Computed values

Calculations on the (10-10) 180° domain wall in R3c LiTaO3 (X-wall, +1% biaxial strain in the basal plane) with PBEsol yield a domain wall width 2ξ from a tanh fit of 2.3 Å.

Calculations on the (10-10) 180° domain wall in R3c LiNbO3 (X-wall, -2% biaxial strain in the basal plane) with r2SCAN yield a domain wall width 2ξ from a tanh fit of 1.9 Å.